| compound | method | valence band discontinuity ΔEv (positive if higher in GaAsO₄) [eV] | conduction band discontinuity ΔEc (positive if higher in GaAsO₄) [eV] |
|---|---|---|---|
| trigonal GaAsO₄(011̄2)/rhombohedral Al₂O₃(011̄2) interface | r²SCAN+rVV10 with HSE06 band edges | -0.295 | -3.18 |